Computed values

ZrSiO<sub>4</sub> in the amorphous state, reaction Si-O + H2 → Si-H + H-O of one molecule with one Si-O bond, attack on Si with 4 O ligands, at one bond of length 1.59 Å selected for a low TS, leaving O attached to 1 Si and 1 Zr at 126° relative to the bond
functional: r2SCAN+rVV10
remark: a learned potential made the glass; other bonds change too; the highest of 2 saddles; the attacked bond doesn't fully break
zero-point energy correction to the transition-state energy relative to the free gas and the empty glass: 0.21 eV

fluorinated bixbyite In2O3(111), with 3.4 F per nm², ligand transfer F* + Zn(CH3)2 → CH3* + ZnF(CH3), which hands CH3 to a top In atom (originally bonded to 3 O and 3 F), 1.78 nm² cell
functional: r2SCAN+rVV10
ZPE correction to the transition-state energy (vs. separated reactants): 0.04 eV
difference in zero-point vibrational energy between the separated products and the separated reactants: 0.01 eV

clean Ru(10-10), etch step SF6(g) → 2 F (each on 2 Ru) + SF4 (on 1 Ru), where the SF4 is held only through its F, with no bond from its S to the surface (SF6 breaking its S-F bond), 0.92 nm² surface cell
functional: r2SCAN+rVV10
remark: r2SCAN+rVV10's magnetism here may be an artefact
ZPE correction to the transition-state energy (vs. separated reactants): -0.11 eV
reaction ZPE change, ΔZPE_rxn (product minus separated reactants): -0.16 eV

amorphous La2Si2O7, reaction La-O + H2 → La-H + H-O of one molecule with one La-O bond, at one 2.64 Å bond picked as typical, with the attacked La bonded to 8 O, and the leaving O to 1 Si and 3 La at angles of 94°, 98° and 113° to the bond
functional: r2SCAN+rVV10
remark: a learned potential made the glass; other bonds change too; the attacked bond doesn't fully break
zero-point energy correction to the transition-state energy relative to the free gas and the empty glass: 0.18 eV
change in zero-point energy on reaction (from the free molecule and the empty glass): 0.17 eV

As<sub>2</sub>Se<sub>3</sub> in the amorphous state, reaction Se-Se + H2O → Se-OH + H-Se of one molecule with one Se-Se bond, at one 2.36 Å bond picked for a low product, with the attacked Se bonded to 1 Se and 1 As, and the leaving Se to 1 Se and 1 As at an angle of 108° to the bond
functional: r2SCAN+rVV10
remark: a learned potential made the glass; other bonds change too; the highest of 2 saddles; a higher saddle may lie on the way
zero-point energy correction to the transition-state energy relative to the free gas and the empty glass: -0.06 eV

MgSiO<sub>3</sub> in the amorphous state, reaction Mg-O + H2 → Mg-H + H-O of one molecule with one Mg-O bond, attack at the Mg of one MgO5 unit, on a typical 1.99 Å bond whose leaving O is linked to 1 Si and 2 Mg at 121° and 145° to it
functional: r2SCAN+rVV10
remark: a learned potential made the glass; other bonds change too; the attacked bond doesn't fully break; a higher saddle may lie on the way
zero-point energy correction to the transition-state energy relative to the free gas and the empty glass: 0.17 eV

amorphous SiOₓ with x = 1.75 (modelled as Si40O70), reaction Si-O + HBr → Si-Br + H-O of one molecule with one Si-O bond, at one 1.65 Å bond picked for a low transition state, with the attacked Si bonded to 3 O and 1 Si, and the leaving O to 2 Si at an angle of 135° to the bond
functional: r2SCAN+rVV10
remark: the glass is a bond-switching model; rough, as the saddle's unstable mode wasn't resolved
zero-point energy correction to the transition-state energy relative to the free gas and the empty glass: 0.12 eV